Calculated properties

When interstitial Re in amorphous Ti₃₈B₂₅N₃₇ (geometry-optimized from the largest cavities, site average) is calculated with PBEsol on r2SCAN geometries (remark: not checked against measurements; a learned potential made the glass), the solution energy relative to bulk Re is 0.51 eV.
We ran r2SCAN+rVV10 on r2SCAN geometries on interstitial W in amorphous GeSe (defect charge +6, EF at mid-gap, mean over cells (lowest-energy site in each)) (remark: not checked against measurements; a learned potential made the glass) and found that its solution energy relative to bulk W is 4.25 eV and its insertion energy relative to an isolated W atom is -4.11 eV.
We ran PBEsol on r2SCAN geometries on a Re-for-Si substitution in dinickel silicide (Ni₂Si) (Pnma, no. 62) (chemical potentials bounded by the elemental phases or spontaneous vacancy formation, competing compounds not considered) (remark: not checked against measurements) and found that its heat of solution of bulk rhenium at the Ni-rich limit is 1.62 eV and its heat of solution of bulk rhenium at the Si-rich limit is 3.49 eV.
When a Rh-for-C substitution in molybdenum hemicarbide (Mo₂C) (Pbcn, no. 60) (chemical potentials bounded by the elemental phases or spontaneous vacancy formation, competing compounds not considered) is calculated with DFT-r2SCAN (remark: not checked against measurements), the heat of solution of bulk rhodium at the Mo-rich limit is 4.21 eV and the heat of solution of bulk rhodium at the C-rich limit is 4.72 eV.